Calculated properties

According to DFT (PBEsol), a substitutional oxygen impurity at the nitrogen site (site 4 of 8) in Ge3Si3N8 (space group #6) (12.5% O doping) has a net spin magnetisation per cell of 0.999 μB and a largest local spin magnetic moment μ_spin of 0.317 μB.
According to DFT (r2SCAN), a substitutional tantalum impurity at the molybdenum site (next to 8 Mo) in Mo3Re intermetallic (space group #123) (16.7% Ta doping) has a lattice constant a of 4.463 Å, a c-axis length of 3.152 Å, a mean dopant-site bond length (CN = 8) of 2.732 Å and a change in average atomic volume of 1.533 %.
At the MACE-MPA-0 (machine-learned potential) level, the (100) surface of gallium aluminum arsenide GaAl2As3 (space group #119) (slab thickness = 4.1 Å) shows a specific surface energy of 0.6 J/m².
According to DFT (r2SCAN), the (110) surface of MgO (space group F-43m) (6.5 Å film) has an ionization energy of 5.8 eV. Measurements on MgO (Fm-3m) find an ionisation energy of 6.7 eV (MIES).